- La2CuGaSi (space group Cmcm): DFT (r2SCAN) smallest unscreened plasma frequency for any polarisation direction 1.56 eV, max. eigenvalue of the ω_p tensor 2.15 eV, √⟨v_F²⟩ 2.53 10⁵ m/s, ρλ product 37.3 10⁻¹⁶ Ω m², best-axis ρλ product 29.9 10⁻¹⁶ Ω m², product of bulk resistivity and mean free path along the least favourable axis 65.8 10⁻¹⁶ Ω m²